| crystal | symmetry | case | method | remark | result |
|---|---|---|---|---|---|
| S solute at the Σ9(114)[1-10] STGB in bcc W | - | substituting on the most open W site, one solute atom per 0.85 nm² | r2SCAN | this method missed its lab check; the solute relaxes over 1 Å off that site | dopant or impurity segregation energy, bulk W substitutional site as zero (negative if trapped) -2.28 eV |
| amorphous indium gallium zinc oxide with an atomic ratio of In:Ga:Zn = 4:1:1 | - | O atom (neighbours Ga at 1.83 Å (which has 4 O), Ga at 2.07 Å (5 O), In at 2.26 Å (6 O), In at 2.45 Å (6 O)), defect-free, quenched sample 6, 1 eV broadening, energy scale calibrated to ZnO's measured peak | r2SCAN with half a core hole | such values missed their lab check; a learned potential made the glass | O K-edge XANES onset energy at σ = 0.25 Mb 532.24 eV; centre of gravity of the oxygen K-edge X-ray absorption spectrum over 528–548 eV 538.67 eV; oxygen K-edge absorption peak energy (1st of 3 peaks) 535.2 eV; hν at the 2nd of 3 O K-edge absorption maxima 538.9 eV; energy of the 3rd of 3 absorption maxima at the oxygen K edge 541.3 eV |
| HCOOH* → COOH* + H* on Mo(110) precovered with 7.1 CO/nm² | - | 1.12 nm² cell | harmonic transition-state theory on rev-vdW-DF2 | this method missed its lab check on clean surfaces' barriers; the barrier may be too high, as the path starts above the reactants' lowest state; any barrier to entering the layer is left out | log10 of the probability of reaction per impinging gas molecule at 300 °C, provided the layer does not block it 0.0 |
| bare (-111)-oriented monoclinic HfO2 surface | - | one impact of a neutral 5 eV Cl atom, incident along the normal, on a line that passes 0.80 Å from O 1.2 Å below the top and 1.59 Å from Hf 1.2 Å below the top, slab at 0 K, at the moment of the greatest force on the projectile | RPBE on r2SCAN geometries | not checked against measurements; one trajectory, not a mean | potential energy referenced to the undisturbed surface and a distant projectile 3.62 eV |
| O vacancy close to the interface between SiO2 and 4H-SiC(1-100) | - | 2.0 Å into the amorphous SiO2 from interface 1, at a site bonded to 2 Si | HSE06 | one site in one model; the carrier is trapped on other atoms nearby | net spin polarization N↑ − N↓ in charge state -1 1 μB; d(Si–Si), shortest across the vacancy in the -1 charge state 2.41 angstrom; largest local magnetic moment by Hirshfeld analysis, on C, charge state -1 0.47 μB |
| Hf(NMe2)4 adsorbed on bare rutile GeO2(110) | - | coverage 0.93 per nm², intact | r2SCAN+rVV10 | at best metastable, as a reacted form is lower in r2SCAN+rVV10 | energy cost of deforming the surface to its adsorbed geometry 0.82 eV; energy cost of distorting the adsorbate from its free geometry to its adsorbed geometry 2.24 eV; E_int between the deformed adsorbate and surface -5.52 eV; nonlocal correlation contribution to the adsorption energy (dispersion) -1.09 eV |
| amorphous indium gallium zinc oxide with an atomic ratio of In:Ga:Zn = 3:1:1 | - | O atom (bonded to 2 In and 2 Zn; 3.33 Å from the defect) at interstitial H (charge -1; as H on metal; nearest metals Zn at 1.6 Å, In at 1.9 Å, In at 2.3 Å, Zn at 3.0 Å and Zn at 3.5 Å) | r2SCAN | such values missed their lab check; a learned potential made the glass; usually not the lowest form at this charge; the sign means little, as η is near 1 | C_Q(¹⁷O) 1.89 MHz; electric field gradient asymmetry parameter 0.96 |
| interfacial Si dangling bond with two Si and one Ge neighbours at SiO2 on Si0.75Ge0.25(110) coherently strained to Si | - | 0.8 Å into the Si0.75Ge0.25 from interface 2, total charge 0, reaction: Si-H → bare Si + H in a nearby bond | HSE06 | one path at one site in one model; the products have a lower arrangement; this method missed its lab check | energy change of the reaction (products minus reactants) 2.07 eV |
| amorphous InGaZnO4 of low density (5.53 g/cm³) | - | O atom (bonded to 1 In, 1 Ga and 1 Zn; to 1 In, 1 Ga and 2 Zn without the defect; 3.11 Å from the defect) at an O vacancy with one H 2.2 Å away (charge -1; as H on metal; the missing O was bonded to 2 In and 1 Ga; the metals nearest to the vacant site are In at 1.4 Å, In at 1.9 Å, Ga at 2.9 Å, Zn at 3.0 Å and Ga at 3.1 Å) | HSE06 on r2SCAN geometries | such values missed their lab check; a learned potential made the glass; it may ionize in a larger cell; metals trap two of the electrons, and in HSE06 such forms are almost never as stable as charge +1 | C_Q(¹⁷O) 4.00 MHz |
| diamond (C) | - | Rh substitutional, charge 0, spin 1/2, about C3v symmetry | HSE06 | - | total carbon spin population 0.71 electrons; total rhodium spin population 0.29 electrons |
| Hf | No. 194 | interstitial Ir diffusion | optB86b-vdW on r2SCAN geometries | the same calculation in r2SCAN missed its lab check; a lower path may be missing | E_saddle,max − E_sub 2.04 eV |
| HfZrO4 | No. 7 | O-site N neighboring Hf-site Ta, polar orthorhombic phase, Hf and Zr in alternate (001) planes, charge -2, on the O site with 2 Hf at 2.13 to 2.25 Å and 2 Zr at 2.13 to 2.26 Å, atom: N with 1 Ta at 1.98 Å, 2 Zr at 2.15 to 2.21 Å and 1 Hf at 2.21 Å, part of the defect | r2SCAN ΔSCF | such values missed their lab check | N 1s core-level binding energy shift relative to substitutional N on the O site in charge state -1 0.30 eV; initial-state contribution to the N 1s core-level shift relative to substitutional N on the O site in charge state -1 0.35 eV; core-hole screening contribution to the N 1s binding-energy shift with respect to substitutional N_O with charge -1 -0.05 eV |
| bilayer of GaSe-type GaInSe2 (Se-In-Ga-Se from the bottom) on ZrSe2 in AbC BccB stacking | - | sites lettered from the bottom, anions in capitals, strained to a common lattice | r2SCAN+rVV10 | not checked against measurements | energy relative to AbC AbbA stacking 11.45 meV per unit cell; interlayer gap Δz between the interfacial atomic planes 3.219 angstrom; ΔV (top vacuum − bottom vacuum) 288.3 mV; interlayer shear mode (SM) frequency for rigid layers 11.2 cm^-1; layer-breathing phonon frequency with the layers treated as rigid 27.1 cm^-1; areal density of electrons transferred from the bottom to the top layer 0.09 ×10¹² cm⁻² |
| hydroxylated α-Al2O3(0001), with 15.3 bridging OH per nm² | - | reaction O-BCl2* + H2O → O-BCl(OH)* + HCl (co-reactant's ligand exchange; following O-H* + BCl3 → O-BCl2* + HCl; the grafted B is bonded to one O of the surface), 1.37 nm² cell | rev-vdW-DF2//r2SCAN+rVV10 | not checked against measurements | adsorption energy prior to reaction (negative values indicate binding) -0.66 eV; E(separated products) − E(separated reactants) -0.58 eV; reaction energy from separated reactants to separated products at the most favorable site found -0.69 eV; pre-desorption reaction energy E_rxn (vs. separated reactants) -1.02 eV; desorption energy of the gas-phase product 0.44 eV |
| H2PO4⁻ attack on cluster-modeled low-k organosilicate (Si(CH3)2(OH)-OSi(OH)3) in water with Si-O bond rupture | - | 3 further explicit waters, etchant at 1 mol/L, associative path | LC-ωPBE-D3(BJ)/SMD//B3LYP-D4 | this method missed its lab check; the change with temperature is unreliable; a lower path may exist | log₁₀(k_TST/s⁻¹) per bond (80 °C, [etchant] = 1 M) -2.2; log₁₀(k_TST/s⁻¹) per bond (160 °C, [etchant] = 1 M) -1.3 |
| polar orthorhombic (Pca21) ZrO2 with Nd on 6.25% of the cation sites and compensating vacancies on 1.56% of the O sites | - | (111) film at +2% biaxial strain, one quasi-random Zr30Nd2O63 cell | LDA | not checked against measurements | mean static k value at fixed strain 29.0; ε_⊥ (static, normal to the film plane, fixed strain) 28.3; ε_∞ (mean) 5.43; ε_11^S (static, a = long axis) 23.0; static dielectric constant along b at fixed strain 30.0; low-frequency dielectric constant along [001], the polar axis, at constant strain 34.0 |
| CH3 adsorbed on the (111) face of iridium with an existing adlayer of 1.9 acac/nm² | - | 1.61 nm² cell, acac: acetylacetonate | rev-vdW-DF2 | this method missed its lab check on clean surfaces; the clean surface's cell may differ in width | change in adsorbate binding energy from the clean surface (positive = weakened, negative = strengthened) 0.00 eV |
| gas-phase silylation Pt(MeCp)(CH3)3 + SiHCl3 → Pt(SiCl3)(MeCp)(CH3)2 + CH4 | - | - | r2SCAN-D4//ωB97X-D3(BJ) | not checked against measurements; part of the path wasn't followed, so the barrier may be higher | ΔH‡(298 K) relative to separated reactants on the singlet surface 97.4 kJ mol⁻¹ |
| O vacancy with added H and F near the interface of GeO2 on Ge(001) | - | 0.4 Å into the amorphous GeO2 from interface 1 | HISS | one site in one model; the same calculation in HSE06 missed its lab check | E(+2/0) − E_V, with E_V of Ge 0.15 eV |
| an extra F atom in amorphous Hf41Si11N48 | - | mean over cells, no tunneling | RPBE + harmonic transition-state theory on rescaled r2SCAN geometries and vibrations | not checked against measurements; a most stable site has a host atom moved to another place, and a lower one may have been missed; mostly host atoms move at a saddle, so the prefactor is poor; for H in metallic glasses such barriers are mostly above the measured ones; a learned potential made the glass; may be off by several orders of magnitude | decimal logarithm of diffusivity D in m²·s⁻¹ at T = 25 °C -50.1; decimal logarithm of diffusivity D in m²·s⁻¹ at T = 100 °C -41.4; decimal logarithm of diffusivity D in m²·s⁻¹ at T = 400 °C -26.0 |
| bare rutile TiO2(110) | - | surface O atom (bonded to Mo of the adsorbate; 2.1 Å above the adsorbate-free surface's top heavy atom) beside reacted MoF6 (split into F4MoO (with O from the slab, on O and Ti) and 2 × F (on Ti)), coverage 0.87 per nm² | r2SCAN ΔSCF on r2SCAN+rVV10 geometries | its lab check passed, but had no case like this; other products may be lower | O 1s core-level binding energy (CLBE, from the surface's pre-adsorption vacuum level, aligned to one measured peak) 536.47 eV; O 1s relative binding energy (substrate line set to zero) 0.41 eV; initial-state contribution to the substrate-referenced oxygen 1s binding-energy shift -0.08 eV; relaxation contribution to the O 1s chemical shift with respect to the substrate peak 0.49 eV |
| In diffusion along the Σ5 (310)[001] symmetric tilt grain boundary in fcc Rh | - | - | r2SCAN | this method missed its lab check | energy change on segregation from the lowest-energy site in bulk Rh (negative if energetically favourable) -0.68 eV |
| Si-C bond rupture in the SiF3-CH2F model cluster by F⁻(aq), representing a pristine or plasma-processed low-k film | - | 3 further explicit waters, etchant at 1 mol/L, associative path | LC-ωPBE-D3(BJ)/SMD//B3LYP-D4 | this method missed its lab check; no saddle was found, so a constrained structure stands in for it | Gibbs free energy of the first transition state (Si-F bond formation) relative to the separated reactants at 25 °C 33.2 kJ mol⁻¹ |
| a-SrTiO3 | - | reaction Sr-O + H2 → Sr-H + H-O of one molecule with one Sr-O bond, at one 2.36 Å bond picked as typical, with the attacked Sr bonded to 8 O, and the leaving O to 1 Ti and 3 Sr at angles of 102°, 110° and 118° to the bond, with the molecule beside it, before it reacts | r2SCAN+rVV10 | a learned potential made the glass | Bader atomic charge Q of the attacked strontium centre 1.62 e; AIM charge on the departing oxygen atom -1.28 e; Bader effective charge of the attacking H atom from the molecule 0.00 e; Bader effective charge of the H atom that undergoes transfer -0.03 e |